DFT results

NaBeAs (10-10) surface in P6_3/mmc, terminated by half a layer of Na, with BeAs beneath, from the bulk band edges by HSE06 -> ionization potential (IP) 2.99 eV
CsYMo2O8 (100) surface in P2/c, terminated by half a layer of Cs, with O beneath, from the bulk band edges by HSE06 -> ionization potential (IP) 5.99 eV
CuSi2P3 in Cc, (110) surface, ending in P over Si and P, from the bulk band edges by r2SCAN -> ionization potential (IP) 5.33 eV
monoclinic beta-MoO3 (110) surface, terminated by 2 O, with Mo2O3 beneath, from the bulk band edges by HSE06 -> ionization potential (IP) 8.74 eV; vs observed: MoO3 (Pnma): ionisation energy = 9.5 eV
GdScS3 (121) surface in Pnma, S-terminated, with 2 S, S and S beneath, from the bulk band edges by HSE06 -> ionization potential (IP) 6.66 eV
Ag3InGa2Se6 (105) surface in I-4, AgSe-terminated, with Ag beneath, from the bulk band edges by HSE06 -> ionization potential (IP) 5.92 eV
GdY15O24 (110) surface in C2, YO2-terminated, with Y2O2, YO2 and Y beneath, from the bulk band edges by HSE06 -> ionization potential (IP) 5.92 eV
Cu2MgSiSe4 (105) surface in I-42m, Cu-terminated, with Se and Mg beneath, from the bulk band edges by r2SCAN -> ionization potential (IP) 5.04 eV
Gd2(C3H2O6)3·6H2O (0001) surface in R32, terminated by 3 H, with 3 H, 3 O and Gd beneath, from the bulk band edges by HSE06 -> ionization potential (IP) 7.15 eV
AgAuP3 (001) surface in C2/m, terminated by half a layer of Ag, with P beneath, from the bulk band edges by HSE06 -> ionization potential (IP) 5.08 eV
AgZnScF6 (10-10) surface in P-31c, terminated by half a layer of Ag2F4, with ZnSc beneath, from the bulk band edges by r2SCAN -> ionization potential (IP) 6.67 eV
Fe2(OH)3Cl in C2/m, (11-1) surface, ending in O2H2 over 2 Fe, from the bulk band edges by HSE06 -> ionization potential (IP) 5.08 eV